Simulation summary

Crystal; Space group; Case; Method; Remark; Result
In3CdBa; I-4m2, no. 119; uniaxial strain ∥ [100]: +1%; DFT-PBEsol; -; "density of states N(E) averaged over approximately E_F ± 0.2 eV 0.345 states/eV per atom; strain energy E_s 0.485 meV per atom; axial stress under uniaxial loading (tensile positive) 0.393 GPa"
ZnCuIrEu; R3m, no. 160; -; DFT-HSE06; -; "density of states N(E) averaged over approximately E_F ± 0.2 eV 0.338 states/eV per atom; spin polarisation near the Fermi level 9.29 %; highest spin magnetic moment among all atomic sites 6.919 μ_B"
In4SbP3; Pm-3m, no. 221; lattice fixed to that of In4SbAs3; HISS; doubtful: the k-mesh, or the interpolation on it, may be too coarse; density of states N(E) averaged over approximately E_F ± 0.2 eV 0.370 states/eV per atom
InBa5; P4/mmm, no. 123; biaxial ε_∥ = +2.4%, (100) plane; rev-vdW-DF2; -; density of states N(E) averaged over approximately E_F ± 0.2 eV 1.476 states/eV per atom
TiSc2N; Immm, no. 71; -; SG4; -; "density of states N(E) averaged over approximately E_F ± 0.2 eV 0.833 states/eV per atom; mean carrier speed at the Fermi energy 2.272 10⁵ m/s"
Au2ScBa; P4/mmm, no. 123; -; MS-B86bl; -; "density of states N(E) averaged over approximately E_F ± 0.2 eV 0.839 states/eV per atom; mean carrier speed at the Fermi energy 4.216 10⁵ m/s"
Ta3Nb4; I4/mmm; -0.8% biaxial strain in the (001) plane; MS-B86bl; -; "density of states N(E) averaged over approximately E_F ± 0.2 eV 1.451 states/eV per atom; strain energy E_s 1.521 meV per atom; average in-plane stress (tensile positive) -1.648 GPa"
Al3Cu4Mo; P4/mmm, no. 123; -; DFT-r2SCAN; -; density of states N(E) averaged over approximately E_F ± 0.2 eV 0.513 states/eV per atom